Hf3AuN in R-3m was studied in r2SCAN, where its cell length a equals 6.201 angstrom and its c-axis lattice parameter equals 7.598 angstrom.